Computed values

| crystal | space group | case | functional | quadrupole coupling eQVzz/h of ¹¹⁵In [MHz] | field-gradient asymmetry η | net spin on the atom (in its Voronoi cell) [electrons] | net s spin on the atom (in its PAW sphere) [electrons] | net p spin on the atom (in its PAW sphere) [electrons] |
|---|---|---|---|---|---|---|---|---|
| bixbyite In2O3 | Ia-3 | Sc_In center, charge +1, spin 1/2, on the In site with 6 O at a mean 2.19 Å, about C1 symmetry, nucleus: In with 6 O at 2.12 to 2.21 Å, 2.21 Å from the atom with the most spin | DFT-HSE06 | -102 | 0.21 | -0.009 | -0.005 | -0.007 |